Crystal & Space group & Case & Method & Remark & Result \\
\hline
AlSb & F-43m & C on Sb's site, charge -1, no free-carrier scattering, 1e20 defects/cm³ & HSE06 (partly with r2SCAN force constants) + T-matrix and Boltzmann transport & the same calculation in r2SCAN missed its lab check on dopants that give free carriers; the defect's scattering is probably a little low & lattice thermal conductivity at 300 K with a boundary scattering length of 20 nm 3.96 W/(m K); lattice thermal conductivity at 300 K with a boundary scattering length of 100 nm 7.90 W/(m K); lattice thermal conductivity at 300 K with a boundary scattering length of 1000 nm 15.6 W/(m K) \\
rutile TiO$_{2}$ supercell (8 formula units) containing 1 oxygen vacancy and 2 Sc substituting for Ti & - & lowest arrangement found, (001) film at 0% biaxial strain, space group Imm2, the ideal rutile cell's axes a ≤ b, single domain at 0 K and fixed strain & DFT (PBEsol) & the same calculation in r2SCAN+rVV10 missed its lab check; undoped rutile TiO2 comes out much too soft & large-signal ε$_{r}$ (E ⊥ film plane, ±1 MV/cm) 41.2; induced OOP polarization at a bias field of 1 MV/cm 3.56 μC/cm2; energy-storage density W at 1 MV/cm normal to the film 1.77 J/cm³ \\
reaction [Cu(H$_{2}$O)$_{4}$]⁺ + C$_{2}$H$_{2}$N$_{3}$⁻ ⇌ [Cu(C$_{2}$H$_{2}$N$_{3}$)(H$_{2}$O)] + 3 H$_{2}$O in aqueous solution & - & ligand, in any protonation state: 1,2,3-triazole & r2SCAN-D4/SMD//B3LYP-D4 with no outer waters & the same calculation in ωB97M-V/SMD missed its lab check; the method's mean absolute error on like measurements is 8.8 log units & log stability constant (log₁₀ K) at 25 °C 14.4 \\
HBr adsorbed on hydroxylated monoclinic ZrO2(-111), with 4.5 bridging OH per nm² & - & coverage 0.75 per nm², intact & RPA@PBEsol//r2SCAN+rVV10 & not checked against measurements; at best metastable, as a reacted form is lower in r2SCAN+rVV10 & adsorption energy E$_{ads}$ (negative = exothermic) -0.34 eV \\